Task: estimate the HISS result for N_O accompanied by added H near the interface of an a-SiO₂ layer on a-InGaZnO₄ (model #2) (1.5 Å into the amorphous InGaZnO4 from interface 1) (remark: one site in one model; the defect moves or rebonds away from this site; an unsure charge correction; the passivant doesn't stay bonded at the defect; a nearby site is lower; a lower state of another sort isn't counted; includes a wider rearrangement of the stack; its depth differs with its charge; not checked against measurements).
Answer: binding energy (positive if bound) relative to a free H atom (charge +4 before and after) 3.08 eV and binding energy (positive if bound) relative to a free H atom (Fermi level at mid-gap of amorphous InGaZnO4) 3.83 eV

Q: What does r2SCAN+rVV10 on rescaled r2SCAN geometries give for Cl migration by the interstitial mechanism in TiB2 [P6/mmm] (remark: not checked against measurements; the barrier for three-dimensional diffusion is at rougher settings; one hop wasn't confirmed by a DFT saddle, so a barrier may be higher)?
A: The migration barrier for diffusion in three dimensions (without zero-point energy) is 2.20 eV and the migration barrier for diffusion in three dimensions (with zero-point energy from r2SCAN) is 2.18 eV.

Task: estimate the ωB97M-V/SMD//B3LYP-D4 with no outer waters result for the aqueous conversion of [WO2(C6H4NO2)(OH)2]⁻ (distorted octahedral, singlet, ligand bound by 1 carboxyl O and 1 ring N) to [WO3(C6H4NO2)(H2O)]⁻ (octahedral, singlet, ligand bound by 1 carboxyl O and 1 ring N) (balanced by liquid water; ligand, in any protonation state: picolinate) (remark: not checked against measurements).
Answer: standard Gibbs energy change at 25 °C 13.2 kJ/mol

Task: estimate the HSE06+D3(BJ)//r2SCAN+rVV10 result for an Re_4 cluster adsorbed on the α-cristobalite SiO₂(101) surface at a coverage of 4.9 single silanols/nm² (lowest form found, unreacted with the surface) (remark: the same calculation in r2SCAN+rVV10 missed its lab check; may include a change of the surface itself; rests on an intact structure that is metastable against reacting with the surface).
Answer: binding energy per atom against isolated adatoms (positive if bound) 2.59 eV, binding energy per atom against free atoms (positive if bound) 3.03 eV and energy to split into adsorbed clusters of 2 and 2 atoms 5.01 eV

Task: estimate the PBEsol ΔSCF on r2SCAN+rVV10 geometries result for a C atom (in C2H5; bonded to 2 H and C, and to 2 Ru of the surface) of reacted ZnEt2 (split into C2H5Zn (on Ru) and C2H5 (on Ru)) on Ru(0001) with a quarter monolayer of atomic oxygen adsorbed at hcp hollows in a (2×2) arrangement (coverage 0.57 per nm²) (remark: its lab check passed, but had no case like this; other products may be lower).
Answer: core-level C 1s binding energy (from the Fermi level, calibrated to one measured line) 283.92 eV

Q: What does HSE06-D3(BJ) on r2SCAN+rVV10 geometries give for one S atom on free-standing graphene with a six-atom hole (one ring) whose 6 rim atoms each carry one H (remark: r2SCAN+rVV10 missed the one such barrier measured; partly strain, at r2SCAN+rVV10's lattice constant)?
A: The energy relative to the free atom (at the transition state for passing through) is -0.07 eV and the energy relative to an adatom on the pristine sheet (at the transition state for passing through) is 0.46 eV.

Task: estimate the HSE06-D3(BJ)//r2SCAN+rVV10 result for the etch step (*Ge)2(*SiF)SiF + F(g) → (*Ge)(*SiF)SiF2 + *Ge• (F• breaking the Si-Ge back bond, from the Si side; Ge in place of two of the site's Si neighbours) on Si(100)-(2×1) surface with every surface dimer terminated by one F per atom (1.18 nm² cell) (remark: not checked against measurements; its electronic state is in doubt).
Answer: reaction energy (from the separated reactants to the product) -3.62 eV

Q: What does HSE06 on r2SCAN geometries give for an O atom (bonded to 1 In and 3 Zn at 1.96 to 2.20 Å) in amorphous In-Zn oxide (In:Zn = 1:2) (defect-free, quenched sample 6) (remark: such values missed their lab check; a learned potential made the glass)?
A: The quadrupole coupling C_Q of ¹⁷O is -2.28 MHz.

Task: estimate the GGA-PBEsol result for Ni [Fm-3m] (in shear on (111) along [1-10], other stresses relaxed).
Answer: magnetic moment (per 1-atom cell, at 0% shear strain) 0.62 μB, magnetic moment (per 1-atom cell, at 1.4% shear strain) 0.62 μB, magnetic moment (per 1-atom cell, at 3.5% shear strain) 0.62 μB, magnetic moment (per 1-atom cell, at 7% shear strain) 0.62 μB, magnetic moment (per 1-atom cell, at 10.5% shear strain) 0.62 μB and magnetic moment (per 1-atom cell, at 12.2% shear strain) 0.61 μB

Q: What does r2SCAN on HSE06 geometries give for O on N's site next to Ti on Al's site in wurtzite AlN [P63mc] (charge -1, spin 3/2, about C1 symmetry, nucleus: N with 4 Al at 1.85 to 1.91 Å, 3.51 Å from the atom with the most spin) (remark: in a test radical the isotropic part was over 25% off the all-electron value)?
A: The isotropic ¹⁴N hyperfine coupling a is 14.8 MHz and the axial ¹⁴N hyperfine coupling b (A∥ = a + 2b) is 1.10 MHz.

Q: What does DD-PBE0 on HSE06 geometries give for a Sn vacancy defect neighboring Ta substituting for Sn in cassiterite (SnO₂) (charge -2, spin 1/2, about C1 symmetry, nucleus: Ta with 6 O at 1.82 to 2.15 Å, part of the defect, 5.03 Å from the atom with the most spin) (remark: transition-metal guests' couplings missed their lab check; the PAW potential made test molecules' isotropic parts too large; the isotropic part lacks core polarization)?
A: The isotropic ¹⁸¹Ta hyperfine coupling a is -0.16 MHz.

Task: estimate the r2SCAN molecular dynamics result for the recoil ejection of Cl from the surface of chlorinated HfO₂(-111) (monoclinic) with 2.3 terminal Cl and 6.9 bridging Cl per square nanometre (kick 50° from the outward normal at a random open azimuth to the Cl atom, which has 1 Cl-Hf bond to the surface and is outermost, 1.31 nm² cell at 0 K) (remark: not checked against measurements; a weaker kick sends it skimming sideways, and might free it in the end).
Answer: threshold recoil energy 8.92 eV and ratio of the threshold recoil energy to the frozen-atom removal energy 1.69

Task: estimate the r²SCAN result for Ru substituting for Ti in antiferrodistortive SrTiO₃ (net spin 3 μB at charge +1 and 2 μB at charge 0) (remark: depends on the cell's size; may include a distortion of the host itself; from an extrapolated curve; such barriers missed their lab check, and real ones can be far lower).
Answer: classical capture barrier from the configuration-coordinate curves (electron capture at charge +1) 0.01 eV

Q: What does r²SCAN give for N substituting for O neighboring N substituting for O in rhombohedral LaAlO₃ [R-3c] (charge 0, atom: N with 1 N at 1.67 Å, 1 Al at 1.86 Å and 4 La at 2.35 to 3.25 Å, part of the defect)?
A: The Bader charge of N (ground state) is -1.38 e.

Task: estimate the r2SCAN on HSE06 geometries result for vanadium substituting for Zr in monoclinic ZrO₂ [P2₁/c] (charge +2, spin 1/2, about C1 symmetry, nucleus: Zr with 7 O at 2.01 to 2.32 Å, 2.15 Å from the atom with the most spin) (remark: not checked against measurements; a lower, rearranged state exists).
Answer: quadrupole coupling eQVzz/h of ⁹¹Zr -25.8 MHz

Task: estimate the r²SCAN result for an In atom (bonded to 6 O at 2.09 to 2.30 Å) in amorphous indium zinc oxide with an atomic In:Zn ratio of 1:1 (defect-free, quenched sample 6) (remark: such values missed their lab check, which had only other elements; a learned potential made the glass).
Answer: quadrupole coupling C_Q of ¹¹⁵In -151 MHz and field-gradient asymmetry η 0.81

Q: What does HSE06 give for Cr on La's site in hexagonal La2O3 [P-3m1] (net spin 0 μB at charge +3 and 1 μB at charge +2)?
A: The mass-weighted displacement ΔQ between the charge states (+3/+2) is 3.21 amu^½ Å and the largest displacement of an atom between the charge states (+3/+2) is 0.25 Å.

Task: estimate the DD-PBE0 on HSE06 geometries result for a N-on-B antisite neighboring Al substituting for B in h-BN [P6₃/mmc] (at the measured lattice, charge +1, spin 1/2, about C1 symmetry).
Answer: net spin on all the Al atoms 0.01 electrons, net spin on all the B atoms 0.09 electrons and net spin on all the N atoms 0.90 electrons

Task: estimate the r²SCAN result for a Ga atom (bonded to 4 O; 2.40 Å from the defect) at interstitial H (charge -1; as a hydroxyl; nearest metals Zn at 2.3 Å, Zn at 2.3 Å, Ga at 2.4 Å, Zn at 2.4 Å and Zn at 2.6 Å) in amorphous Ga-Zn oxide (Ga:Zn = 1:5) (remark: such values missed their lab check; a learned potential made the glass; it may ionize in a larger cell; metals trap two of the electrons, and in HSE06 such forms are almost never as stable as charge +1).
Answer: quadrupole coupling C_Q of ⁷¹Ga 13.3 MHz and field-gradient asymmetry η 0.64

Q: What does transition-state theory on r2SCAN+rVV10 give for a single Ni atom adsorbed on Al(111) at a biaxial strain of −1.5% (remark: not checked against measurements; the prefactor is assumed, and may be tenfold off)?
A: The rate per path of exchange with a surface atom (25 °C) is 880 s⁻¹, the rate per path of exchange with a surface atom (100 °C) is 72000 s⁻¹, the rate per path of exchange with a surface atom (250 °C) is 1.1e+07 s⁻¹ and the rate per path of exchange with a surface atom (400 °C) is 1.7e+08 s⁻¹.

Q: What does binary-encounter-Bethe (BEB) theory on Hartree-Fock orbitals with an ωB97M-V threshold give for gaseous AlMe2F (name: fluorodimethylaluminium) (remark: this method missed its lab check)?
A: The peak total electron-impact ionization cross section is 9.39 Å².

Q: What does r2SCAN+rVV10 give for an MIM capacitor of t-phase (P42/nmc) Hf₀.₅Zr₀.₅O₂ (100) with its N-terminated TiN(111) top and bottom electrodes shorted (8 cation planes thick, ordered alloy, clamped to the polar phase's lattice, pseudocubic indices, fourfold axis in the plane along the polar phase's long axis, rock-salt TiN strained to fit the film, abrupt single-domain model, at the narrower of its two interfaces) (remark: not checked against measurements; the film didn't stay uniform, so its phase and any polarization are only the starting ones; an electrode reconstructed; the film reconstructed here)?
A: The areal density of contacts from the film's Zr to the electrode's Ti is 11.4 per nm², the shortest length of contacts from the film's Zr to the electrode's Ti is 2.91 Å and the mean length of contacts from the film's Zr to the electrode's Ti is 3.49 Å.

Q: What does ωB97X-D3(BJ) give for the gas-phase ligand exchange AlH(CH3CH(CH3)O)(CH3) + SiH4 → AlH2(CH3CH(CH3)O) + SiH3CH3?
A: The activation entropy at 298 K and 1 bar (from separated reactants, singlet path) is -167.1 J/(mol K) and the zero-point contribution to the activation enthalpy (from separated reactants, singlet path) is 12.9 kJ/mol.

Q: What does G₀W₀@r2SCAN + r2SCAN relaxation energies give for Ir on Ga's site in α-Ga2O3 [R-3c] (remark: spin-orbit coupling matters here, and is left out; less sure for a partly filled d or f shell; the host's gap may be too narrow; not converged with the cell's size; not checked against measurements)?
A: The transition level above valence band (+1/0) is 2.69 eV.
When Ga2O3 (C2/m) is measured, the defect level below the conduction band is 2.25 eV (single crystal, for Ir, deep donor, Ir3+/Ir4+, Ga(II) site, optical threshold, photoinduced IR absorption).